Formula, Symmetry, Case, Functional, Remark, Result
NbFeSb, F-43m, "(110) surface, 8.4 Å film", r²SCAN, doubtful, average distance from each atom to its closest neighbor 2.431 Å; z_max − z_min of the slab's atomic positions 6.677 Å; shortest nearest-neighbor distance 2.326 Å
Fe2AsCl, "P4mm, tetragonal", "freestanding sheet, 3L", PBE+D3(BJ), -, average distance from each atom to its closest neighbor 2.432 Å; height difference Δz between the highest and lowest atoms 15.47 Å; mean interlayer distance 6.003 Å
TaPO5, "P4/nmm, tetragonal", "(100) slab, 6.5 Å thick film", PBEsol, -, average distance from each atom to its closest neighbor 1.641 Å; z_max − z_min of the slab's atomic positions 6.184 Å; shortest nearest-neighbor distance 1.467 Å
ZnO, F-43m, "(110) surface, 8.2 Å film", PBE, -, average distance from each atom to its closest neighbor 1.941 Å; z_max − z_min of the slab's atomic positions 6.527 Å; shortest nearest-neighbor distance 1.871 Å
MnTe (manganese(II) telluride), "Fm-3m, cubic", "(110) slab, 7.9 Å thick film", PBEsol, not the ground state, average distance from each atom to its closest neighbor 2.721 Å; z_max − z_min of the slab's atomic positions 6.348 Å; shortest nearest-neighbor distance 2.702 Å
Hf2RuNi, "P4/mmm, tetragonal", "(110) slab, 4.5 Å thick film", PBE, -, average distance from each atom to its closest neighbor 2.567 Å; z_max − z_min of the slab's atomic positions 2.262 Å; shortest nearest-neighbor distance 2.548 Å
ordered Hf0.5Zr0.5O2, "Pc, monoclinic", "(010) slab, 15.9 Å thick film", PBE, -, average distance from each atom to its closest neighbor 2.035 Å; z_max − z_min of the slab's atomic positions 15.46 Å; shortest nearest-neighbor distance 1.985 Å
Sc2In, "P6_3/mmc, hexagonal", "(11-20) slab, 10.0 Å thick film", PBEsol, -, average distance from each atom to its closest neighbor 2.963 Å; z_max − z_min of the slab's atomic positions 7.776 Å; shortest nearest-neighbor distance 2.857 Å
CaGa2, "P6_3/mmc, hexagonal", "(11-20) slab, 6.8 Å thick film", PBE, -, average distance from each atom to its closest neighbor 2.835 Å; z_max − z_min of the slab's atomic positions 4.801 Å; shortest nearest-neighbor distance 2.641 Å
CrF2 (chromium difluoride), "P2_1/c, monoclinic", "(010) slab, 6.9 Å thick film", PBEsol, -, average distance from each atom to its closest neighbor 1.958 Å; z_max − z_min of the slab's atomic positions 6.331 Å; shortest nearest-neighbor distance 1.941 Å
MgGeSi2O6, R3, "sheet, 1 layer", rev-vdW-DF2, -, average distance from each atom to its closest neighbor 1.823 Å; height difference Δz between the highest and lowest atoms 3.431 Å; a-axis length 4.764 Å
Ti2MoAl, "Fm-3m, cubic", "(110) slab, 6.7 Å thick film", PBEsol, -, average distance from each atom to its closest neighbor 2.656 Å; z_max − z_min of the slab's atomic positions 4.444 Å; shortest nearest-neighbor distance 2.578 Å